{"formula": "diamond cubic silicon", "case": "sulfur-nickel pair (S(Si)–Niᵢ), in its lowest form at each charge", "xc": "HSE", "thermodynamic transition level ε(+2/+1) relative to the valence band maximum at a hydrostatic volumetric strain of -1.5% [eV]": 0.469, "thermodynamic transition level ε(+2/+1) relative to the valence band maximum at a hydrostatic volumetric strain of +1.5% [eV]": 0.472, "Ev-referenced +2/+1 charge-state transition energy at -2% biaxial strain in the (001) plane, most favourable orientation [eV]": 0.311, "Ev-referenced +2/+1 charge-state transition energy at +2% biaxial strain in the (001) plane, most favourable orientation [eV]": 0.260, "(+2/+1) charge transition level above the VBM at -1% strain under uniaxial stress along [110], most favorable defect orientation [eV]": 0.382, "(+2/+1) charge transition level above the VBM at +1% strain under uniaxial stress along [110], most favorable defect orientation [eV]": 0.402}
{"formula": "zincblende gallium phosphide", "sg": "F4̄3m", "case": "antimony-on-gallium substitution (Sb(Ga)), in its lowest form at each charge", "xc": "HSE", "remark": "not checked against measurements", "thermodynamic transition level ε(+1/0) relative to the valence band maximum at a hydrostatic volumetric strain of -1.5% [eV]": 1.458, "thermodynamic transition level ε(+1/0) relative to the valence band maximum at a hydrostatic volumetric strain of +1.5% [eV]": 1.415, "defect level E(+1/0) − Ev, (001) biaxial strain of +2% [eV]": 1.255, "CTL (+1/0) referenced to the valence band edge at +1% strain, uniaxial loading along [110] [eV]": 1.365}
{"formula": "zinc-blende ZnSe", "sg": "F-43m", "case": "interstitial Se, in its lowest form at each charge", "xc": "HSE", "remark": "not checked against measurements", "thermodynamic transition level ε(+1/0) relative to the valence band maximum at a hydrostatic volumetric strain of -1.5% [eV]": 0.399, "thermodynamic transition level ε(+1/0) relative to the valence band maximum at a hydrostatic volumetric strain of +1.5% [eV]": 0.441, "Ev-referenced +1/0 charge-state transition energy at -2% biaxial strain in the (001) plane, most favourable orientation [eV]": 0.306, "Ev-referenced +1/0 charge-state transition energy at +2% biaxial strain in the (001) plane, most favourable orientation [eV]": 0.355, "(+1/0) charge transition level above the VBM at -1% strain under uniaxial stress along [110], most favorable defect orientation [eV]": 0.371, "(+1/0) charge transition level above the VBM at +1% strain under uniaxial stress along [110], most favorable defect orientation [eV]": 0.409}
{"formula": "rutile germanium dioxide", "case": "rhodium-on-germanium substitution (Rh(Ge)), in its lowest form at each charge", "xc": "HSE", "remark": "the supercell may bias an open shell's anisotropy; not checked against measurements", "thermodynamic transition level ε(0/-1) relative to the valence band maximum at a hydrostatic volumetric strain of -1.5% [eV]": 1.983, "thermodynamic transition level ε(0/-1) relative to the valence band maximum at a hydrostatic volumetric strain of +1.5% [eV]": 1.888, "defect level E(0/-1) − Ev, (001) biaxial strain of -2% [eV]": 2.058, "defect level E(0/-1) − Ev, (001) biaxial strain of +2% [eV]": 1.848, "CTL (0/-1) referenced to the valence band edge at -1% strain, uniaxial loading along [100] [eV]": 1.955, "CTL (0/-1) referenced to the valence band edge at +1% strain, uniaxial loading along [100] [eV]": 1.926}
{"formula": "diamond-cubic germanium", "sg": "Fd3̄m", "case": "substitutional iridium atom (Ir(Ge)), in its lowest form at each charge", "xc": "HSE", "thermodynamic transition level ε(+1/0) relative to the valence band maximum at a hydrostatic volumetric strain of -1.5% [eV]": 0.353, "thermodynamic transition level ε(+1/0) relative to the valence band maximum at a hydrostatic volumetric strain of +1.5% [eV]": 0.354, "Ev-referenced +1/0 charge-state transition energy at -2% biaxial strain in the (001) plane, most favourable orientation [eV]": 0.140, "Ev-referenced +1/0 charge-state transition energy at +2% biaxial strain in the (001) plane, most favourable orientation [eV]": 0.117, "(+1/0) charge transition level above the VBM at -1% strain under uniaxial stress along [110], most favorable defect orientation [eV]": 0.262, "(+1/0) charge transition level above the VBM at +1% strain under uniaxial stress along [110], most favorable defect orientation [eV]": 0.256}
{"formula": "wurtzite gallium nitride", "sg": "P6₃mc", "case": "manganese-nitrogen pair (Mn(Ga)–Nᵢ), in its lowest form at each charge", "xc": "HSE", "remark": "not checked against measurements", "thermodynamic transition level ε(+1/0) relative to the valence band maximum at a hydrostatic volumetric strain of -1.5% [eV]": 1.038, "thermodynamic transition level ε(+1/0) relative to the valence band maximum at a hydrostatic volumetric strain of +1.5% [eV]": 0.984, "defect level E(+1/0) − Ev, (001) biaxial strain of -2% [eV]": 0.956, "defect level E(+1/0) − Ev, (001) biaxial strain of +2% [eV]": 0.928, "(+1/0) charge transition level above the VBM at -1% strain under uniaxial stress along [100], most favorable defect orientation [eV]": 0.924, "(+1/0) charge transition level above the VBM at +1% strain under uniaxial stress along [100], most favorable defect orientation [eV]": 0.984}
{"formula": "rutile tin dioxide", "case": "molybdenum-on-tin substitution (Mo(Sn)), in its lowest form at each charge", "xc": "HSE", "remark": "the supercell may bias an open shell's anisotropy; not checked against measurements", "thermodynamic transition level ε(+2/+1) relative to the valence band maximum at a hydrostatic volumetric strain of -1.5% [eV]": 1.231, "thermodynamic transition level ε(+2/+1) relative to the valence band maximum at a hydrostatic volumetric strain of +1.5% [eV]": 1.242, "defect level E(+2/+1) − Ev, (001) biaxial strain of -2% [eV]": 1.175, "defect level E(+2/+1) − Ev, (001) biaxial strain of +2% [eV]": 1.336, "CTL (+2/+1) referenced to the valence band edge at -1% strain, uniaxial loading along [100] [eV]": 1.230, "CTL (+2/+1) referenced to the valence band edge at +1% strain, uniaxial loading along [100] [eV]": 1.245}
{"formula": "baddeleyite (zirconia)", "case": "carbon-magnesium pair (C(O)–Mg(Zr)), in its lowest form at each charge", "xc": "HSE", "remark": "the supercell may bias an open shell's anisotropy; its two charges lie on unlike sites or axes; not checked against measurements", "thermodynamic transition level ε(+2/0) relative to the valence band maximum at a hydrostatic volumetric strain of -1.5% [eV]": 3.602, "thermodynamic transition level ε(+2/0) relative to the valence band maximum at a hydrostatic volumetric strain of +1.5% [eV]": 3.615, "defect level E(+2/0) − Ev, (001) biaxial strain of -2% [eV]": 3.636, "defect level E(+2/0) − Ev, (001) biaxial strain of +2% [eV]": 3.622, "CTL (+2/0) referenced to the valence band edge at -1% strain, uniaxial loading along [100] [eV]": 3.628, "CTL (+2/0) referenced to the valence band edge at +1% strain, uniaxial loading along [100] [eV]": 3.568}
{"formula": "B4 zinc oxide", "case": "silver-vacancy pair (Ag(Zn)–V(O)), in its lowest form at each charge", "xc": "HSE", "remark": "not checked against measurements", "thermodynamic transition level ε(+1/-1) relative to the valence band maximum at a hydrostatic volumetric strain of -1.5% [eV]": 1.580, "thermodynamic transition level ε(+1/-1) relative to the valence band maximum at a hydrostatic volumetric strain of +1.5% [eV]": 1.801, "defect level E(+1/-1) − Ev, (001) biaxial strain of -2% [eV]": 1.526, "defect level E(+1/-1) − Ev, (001) biaxial strain of +2% [eV]": 1.895, "(+1/-1) charge transition level above the VBM at -1% strain under uniaxial stress along [100], most favorable defect orientation [eV]": 1.651, "(+1/-1) charge transition level above the VBM at +1% strain under uniaxial stress along [100], most favorable defect orientation [eV]": 1.707}
{"formula": "HfO2", "sg": "Pca21", "case": "N on O's site next to N on O's site, in its lowest form at each charge", "xc": "HSE", "remark": "the spin is unsure; the supercell may bias an open shell's anisotropy; its two charges lie on unlike sites or axes; not checked against measurements", "thermodynamic transition level ε(+3/+2) relative to the valence band maximum at a hydrostatic volumetric strain of -1.5% [eV]": 1.865, "thermodynamic transition level ε(+3/+2) relative to the valence band maximum at a hydrostatic volumetric strain of +1.5% [eV]": 2.044, "defect level E(+3/+2) − Ev, (001) biaxial strain of -2% [eV]": 1.667, "defect level E(+3/+2) − Ev, (001) biaxial strain of +2% [eV]": 2.345, "CTL (+3/+2) referenced to the valence band edge at -1% strain, uniaxial loading along [100] [eV]": 1.840, "CTL (+3/+2) referenced to the valence band edge at +1% strain, uniaxial loading along [100] [eV]": 2.062}
{"formula": "ordered Hf₀.₅Zr₀.₅O₂", "sg": "Pc", "case": "gallium-titanium pair (Ga(Hf)–Ti(Hf)), an ordered alloy, in its lowest form at each charge", "xc": "HSE", "remark": "the pair may not be bound; the supercell may bias an open shell's anisotropy; not checked against measurements", "thermodynamic transition level ε(-2/-3) relative to the valence band maximum at a hydrostatic volumetric strain of -1.5% [eV]": 5.314, "thermodynamic transition level ε(-2/-3) relative to the valence band maximum at a hydrostatic volumetric strain of +1.5% [eV]": 5.137, "defect level E(-2/-3) − Ev, (001) biaxial strain of -2% [eV]": 5.390, "defect level E(-2/-3) − Ev, (001) biaxial strain of +2% [eV]": 5.132, "CTL (-2/-3) referenced to the valence band edge at -1% strain, uniaxial loading along [100] [eV]": 5.211, "CTL (-2/-3) referenced to the valence band edge at +1% strain, uniaxial loading along [100] [eV]": 5.229}
{"formula": "alpha-Al2O3", "sg": "R-3c", "case": "Ca on Al's site next to F on O's site, in its lowest form at each charge", "xc": "HSE", "remark": "the supercell may bias an open shell's anisotropy; not checked against measurements", "thermodynamic transition level ε(+1/0) relative to the valence band maximum at a hydrostatic volumetric strain of -1.5% [eV]": 0.658, "thermodynamic transition level ε(+1/0) relative to the valence band maximum at a hydrostatic volumetric strain of +1.5% [eV]": 0.694, "defect level E(+1/0) − Ev, (001) biaxial strain of -2% [eV]": 0.671, "defect level E(+1/0) − Ev, (001) biaxial strain of +2% [eV]": 0.481, "(+1/0) charge transition level above the VBM at -1% strain under uniaxial stress along [100], most favorable defect orientation [eV]": 0.695, "(+1/0) charge transition level above the VBM at +1% strain under uniaxial stress along [100], most favorable defect orientation [eV]": 0.672}